DFT results

Task: estimate the LDA on r2SCAN+rVV10 geometries result for a zero-bias (short-circuit) capacitor with Mo(110) contacts on both faces of a P42/nmc ZrO2(100) layer (8 cation planes thick, clamped to the polar phase's lattice, pseudocubic indices, fourfold axis in the plane along the polar phase's long axis, bcc Mo strained to fit the film, abrupt single-domain model) (remark: not checked against measurements).
Answer: through-thickness electric field in the film (absolute value) 0.0 MV/cm

Task: estimate the r2SCAN+rVV10 result for Y-doped wurtzite GaN with Y on 16.7% of cation sites (film orientation (0001), 0% biaxial strain, single quasi-random Ga40Y8N48 supercell, mono-domain) (remark: this method missed its lab check).
Answer: clamped-film piezoelectric coefficient d33,f along the film normal 4.80 pm/V

Task: estimate the HISS result for the Cl_O defect in a-Ga-Zn-O (Ga/Zn = 5/1) (on a threefold-coordinated O site with Ga neighbors at 1.87, 1.93 and 1.95 Å in the pristine host) (remark: a learned potential made the glass; not checked against measurements; one site in one model; includes a lasting rearrangement of the glass).
Answer: reaction energy ΔE for V_O (charge 0) + ½Cl2 → filled site (charge +1) with E_F at the conduction band minimum (negative if favourable) -0.65 eV and reaction energy ΔE for V_O (charge +2) + ½Cl2 → filled site (charge +1) with E_F at the conduction band minimum (negative if favourable) -2.13 eV

Task: estimate the r2SCAN ΔSCF on r2SCAN+rVV10 geometries result for a Cl atom (bonded to Zr; accepting 2 H bonds from O) of intact adsorbed ZrCl4 on amorphous HfO2 with 6.7 OH per nm² (coverage 0.84 per nm²) (remark: not checked against measurements; one small patch, and a learned potential made the glass; a bond of the surface opens).
Answer: Cl 2p3/2 core-level shift with respect to Zr-bound Cl in gaseous ZrCl4 -2.58 eV, initial-state part of BE(Cl 2p3/2) − BE(2p3/2 of Zr-bonded Cl in ZrCl4 gas) -1.55 eV and core-hole screening part of the Cl 2p3/2 CLS relative to Cl bonded to Zr in an isolated ZrCl4 molecule -1.03 eV

Q: What does r2SCAN give for an O atom (bonded to 1 In and 2 Ga; 3.05 Å from the defect) at an O vacancy (charge 0; the missing O was bonded to 2 In and 1 Ga; nearest metals Ga at 1.6 Å, In at 2.2 Å, In at 2.6 Å, Ga at 3.0 Å and In at 3.6 Å) in non-crystalline In-Ga oxide of metal composition In:Ga = 3:1 (remark: such values missed their lab check; a learned potential made the glass)?
A: The nuclear quadrupole coupling constant C_Q of ¹⁷O is 5.09 MHz and the electric-field-gradient (EFG) asymmetry η is 0.12.

Q: What does r2SCAN-D4//ωB97X-D3(BJ) give for the gas-phase dissociative electron attachment e⁻ + Pt(MeCp)Me → Pt(MeCp) + CH3⁻ (remark: not checked against measurements; a ground state's spin is unsure)?
A: The thermochemical threshold E_th(0 K) is 2.77 eV.

Task: estimate the HSE06 ΔSCF on r2SCAN geometries result for N on S's site next to a vacancy of S in 2H-WS2 (P63/mmc) (2H polytype, at the measured lattice, charge +1, atom: N with 3 W at 1.94 Å, part of the defect) (remark: such values missed their lab check).
Answer: N 1s core-level binding energy shift relative to substitutional N on the S site in charge state -1 2.65 eV

Task: estimate the PBE0-D3(BJ)//ωB97X-D3(BJ) result for the process CdO(g) + e⁻ → Cd⁺(g) + O(g) + 2e⁻ (remark: not checked against measurements; the neutral has a lower form).
Answer: thermochemical threshold E_th(0 K) 9.61 eV

Task: estimate the PBE0-D3(BJ)//ωB97X-D3(BJ) result for the gas-phase ion-pair formation e⁻ + Zn(OSiMe3)2 → Zn(OSiMe3)⁺ (rearranged) + OSiMe3⁻ + e⁻ (remark: not checked against measurements).
Answer: thermochemical threshold E_th(0 K) 7.62 eV

Task: estimate the DD-PBE0 result for the F_O defect in a-In-Zn-O (In/Zn = 1/2) (at an O site with original Zn–O bonds of 1.95 and 1.98 Å and In–O bonds of 2.17 and 2.28 Å, E_F at the CBM, referenced to ½F2 and ½O2) (remark: a learned potential made the glass; not checked against measurements; one site in one model).
Answer: formation energy in charge state +1 -1.38 eV and formation energy in charge state -1 0.52 eV

Task: estimate the HSE06 ΔSCF on r2SCAN+rVV10 geometries result for an F atom (bonded to Si of the surface; one of 2 alike) of reacted F2 (split into 2 × F (on Si)) on NH2- and H-passivated Si(100)-2×1 (one of each per dimer, NH2 lining one side of the row and H the other) (coverage = 0.85/nm2) (remark: other products may be lower).
Answer: F 1s binding energy (referenced to the vacuum level of the adsorbate-free surface, calibrated to one measured line) 689.84 eV

Task: estimate the HSE06 + Boltzmann transport with a constant relaxation time result for La3Pt4 (R-3, no. 148) (DFT-r2SCAN optimised crystal structure) (remark: the same calculation in r2SCAN missed its lab check on Hall coefficients for a constant mean free path; the mean Hall coefficient's sign depends on the scattering that is assumed).
Answer: ordinary R_H (B ∥ a, B → 0, 295 K) 1.50 ×10⁻¹⁰ m³/C, initial slope dρ_H/dB of the ordinary Hall resistivity at 295 K for B ∥ c (negative if electron-like) 10.4 ×10⁻¹⁰ m³/C and direction-averaged ordinary low-field Hall coefficient R_H at 295 K (negative for electrons) 4.46 ×10⁻¹⁰ m³/C

Q: What does rev-vdW-DF2 give for the band of the N-H stretch of hydrogen-bonded NH2 bonded to Hf and Si (one mode per cell) at the reacting site after the step N-HfCl3* + NH3 → N-HfCl2(NH2)* + HCl (earlier: HfCl4 binds at N-H and loses Cl as HCl) on β-Si3N4(0001) with 6.0 NH2/nm² and 6.0 NH/nm² (1.5 nm² surface cell) (remark: not checked against measurements; the product may have lower forms)?
A: The out-of-plane IR intensity per cell is 19 km/mol.

Task: estimate the r2SCAN with half a core hole result for an O atom (neighbours Ga at 1.97 Å (which has 6 O), In at 2.10 Å (6 O), In at 2.11 Å (6 O), In at 2.40 Å (5 O)) in amorphous In-Ga-Zn-O (In:Ga:Zn = 5:1:3) (defect-free quenched configuration #4, spectral broadening 1 eV, measured ZnO peak used as the energy calibration standard) (remark: such values missed their lab check; a learned potential made the glass).
Answer: O K-edge absorption threshold (taken at a cross-section of 0.25 Mb) 531.77 eV, centroid energy of the O K-edge absorption spectrum between 528 and 548 eV 538.80 eV, 1st peak energy in O K-XANES (of 2 peaks) 534.1 eV and hν at the 2nd of 2 O K-edge absorption maxima 540.2 eV

Q: What does r2SCAN give for the bcc W(110)–bcc Ta(110)–bcc W(110) double-interface system with 7 Ta planes (layers bottom-up, max. strain 2.7%, close-packed directions parallel) (remark: an idealized interface)?
A: The interfacial separation between Ta and the underlying W is 2.28 Å and the d_min(W–Ta) between the lower W and the Ta is 2.79 Å.

Q: What does PBEsol give for HfO2 (polar orthorhombic, Pca2_1) with Ca on 3.12% of cation sites and O-site vacancies of which 1.56% of O sites are compensating and 1.56% uncompensated (zero pressure, single Hf31CaO62 SQS realization, uniform (no nucleation or domain walls) switching via Pbcm with through-plane O displacement past the cations) (remark: not checked against measurements)?
A: The transition-state energy for polarization switching, relative to the initial polar state is 161.9 meV per formula unit, the energy of the switched state relative to the initial state, with the dopant sites unchanged is 8.3 meV per formula unit and the spontaneous polarisation along c, taken as half the switched charge is 66.2 μC cm⁻².

Task: estimate the PBEsol ΔSCF on r2SCAN+rVV10 geometries result for an N atom (in C2H6N; bonded to 2 C, and to 2 Mo of the surface) of the adsorbed product of the step SiMe3* → SiMe2* + Me* (earlier: SiMe3(NMe2) dissociates at its bond to NMe2) on bare Mo(110) (coverage 0.89 per nm²) (remark: its lab check passed, but had no case like this; the product may have lower forms).
Answer: N 1s core-electron binding energy (CEBE) from E_F on a scale anchored to one measured line 398.65 eV

Q: What does LDA give for GaN (wurtzite) ((0001) film, in-plane biaxial strain -3%, best (lowest) unconstrained path found for reversing P in 48 f.u.) (remark: not checked against measurements)?
A: The transition-state energy for polarization switching, relative to the initial polar state is 149.0 meV per formula unit.

Task: estimate the rev-vdW-DF2 in Quantum ESPRESSO on VASP's geometries result for a bilayer of WSSe (S-W-Se from the bottom) on WSe2 midway between AbA BaB and AbA CbC stacking (stacking sequence read from the bottom up, capital letters denote anions, lattice-matched by strain) (remark: not checked against measurements; sensitive to the choice of valence shells).
Answer: ΔE relative to AbA BaB stacking 21.22 meV per unit cell

Q: What does PBEsol give for B-doped wurtzite AlN with B on 16.7% of cation sites (Al40B8N48 SQS (one configuration), (0001) film strained biaxially by -3%, homogeneous +P to -P or reverse switching through the layered hexagonal structure) (remark: not checked against measurements)?
A: The transition-state energy for polarization switching, relative to the initial polar state is 471.7 meV per formula unit and the energy of the switched state relative to the initial state, with the dopant sites unchanged is 1.1 meV per formula unit.

Q: What does r2SCAN+rVV10//rev-vdW-DF2 give for the reaction Al(CH3CH(CH2)CH3)2I* → Al(CH3CH(CH2)CH3)2* + I* on Al/Sc-terminated Al3Sc(111) (remark: the same calculation in rev-vdW-DF2 missed its lab check; an adsorbate has partly split)?
A: The reaction barrier measured from the adsorbed reactant is 0.05 eV.

Q: What does r2SCAN-D4/SMD//B3LYP-D4 with 12 explicit outer waters give for the aqueous-phase ligand substitution [Mg(H2O)6]²⁺ + C2H6O7P2²⁻ → [Mg(C2H6O7P2)(H2O)4] + 2 H2O (ligand, in any protonation state: 1-hydroxyethane-1,1-diphosphonate) (remark: the same calculation in ωB97M-V/SMD missed its lab check; the method's mean absolute error on like measurements is 1.9 log units)?
A: The binding constant expressed as log10 K at 25 °C is 6.7.

Task: estimate the r2SCAN+rVV10 result for a Cl atom (bonded to Hf, and to Ru of the surface; one of 3 alike) of intact adsorbed HfCl4 on bare Ru(0001) (coverage 0.99 per nm²).
Answer: bonded Cl–Hf distance 2.51 Å, d(Cl–Ru_surf) 2.46 Å and height h above the top non-H atom of the adsorbate-free slab 2.5 Å

Task: estimate the scalar-relativistic LDA result for the Cl + Cd system (two neutral atoms in free space) (energy: CM frame, scattering: classical, potential: repulsive part, state: lowest found) (remark: not checked against measurements; the basis may hold a barely bound electron too tightly).
Answer: MTCS at 3000 eV 0.634 Å²